First-principles data

Crystal & Space group & System & Method & Remark & Result \\
\hline
beta-trisilicon tetranitride & - & Hf substituting for Si, charge state -2, free-carrier scattering neglected, defect concentration 1 × 10²⁰ cm⁻³, directionally averaged & HSE06 (partly with r²SCAN force constants) + T-matrix and Boltzmann transport & the same calculation in r2SCAN missed its lab check on dopants that give free carriers; the defect's scattering is probably a little low; this method makes the pure crystal's conductivity far too high; a defect's relative effect may be much too large & lattice thermal conductivity suppression (1 − κL/κL,0) at 300 K 77 % \\
α-gallia & No. 167 & N substituting for O, charge state +5, off-site N (interstitial–vacancy-like), free-carrier scattering neglected, defect concentration 1×10²⁰ cm⁻³, directionally averaged & PBEsol (partly with r²SCAN force constants) + T-matrix and Boltzmann transport & the same calculation in r2SCAN missed its lab check on dopants that give free carriers; the defect's scattering is probably a little low & lattice thermal conductivity suppression (1 − κL/κL,0) at 300 K 36 %; added lattice thermal resistivity Δ(1/κL) at 300 K 37 m K/kW \\
IGZO & No. 160 & Er substituting for In, ordered structure, neutral defects, concentration 1 × 10²⁰ cm⁻³, directionally averaged & r²SCAN + T-matrix and Boltzmann transport & this method missed its lab check; the real, disordered material conducts heat much less well; probably a little high, from the phonon mesh & lattice thermal conductivity suppression (1 − κL/κL,0) at 300 K 10 % \\
carbon & No. 227 & Cu interstitial, q = -2, 1 unpaired spin, defect density 1e20 cm⁻³, without phonon-carrier scattering & r²SCAN + T-matrix and Boltzmann transport & this method missed its lab check on dopants that give free carriers; leaves out scattering by the defect's spin or reorientation & lattice thermal conductivity suppression (1 − κL/κL,0) at 300 K 86 %; added lattice thermal resistivity Δ(1/κL) at 300 K 2.6 m K/kW \\
zinc(II) selenide & - & H interstitial, q = +1, n_def = 1 × 10²⁰ cm⁻³, no scattering by free carriers & r²SCAN + T-matrix and Boltzmann transport & this method missed its lab check on dopants that give free carriers; the defect's scattering is probably a little low; rough, as an atom is too loosely held to be harmonic & lattice thermal conductivity suppression (1 − κL/κL,0) at 300 K 40 %; added lattice thermal resistivity Δ(1/κL) at 300 K 37 m K/kW \\
gallium(III) nitride & - & Ta interstitial, charge state +3, free-carrier scattering neglected, defect concentration 1 × 10²⁰ cm⁻³, directionally averaged & r²SCAN + T-matrix and Boltzmann transport & this method missed its lab check on dopants that give free carriers; the defect's scattering is probably a little low & lattice thermal conductivity suppression (1 − κL/κL,0) at 300 K 80 %; added lattice thermal resistivity Δ(1/κL) at 300 K 17 m K/kW \\